{"compound": "ordered Sb2S1.5Te1.5", "space_group": "C2/m, No. 12", "system": "biaxially strained by +1.5% in the (100) plane, cell otherwise fixed", "method": "PBE+D3(BJ)", "mean distance to the nearest neighbour [Å]": 2.783, "shortest distance from Sb to its first shell of neighbours [Å]": 2.606, "longest distance from Sb to its first shell of neighbours [Å]": 3.071}
{"compound": "RuMo", "space_group": "Cmmm, No. 65", "method": "DFT (r2SCAN)", "remark": "doubtful", "mean distance to the nearest neighbour [Å]": 2.682, "lattice constant a [Å]": 3.807, "lattice constant b [Å]": 3.816}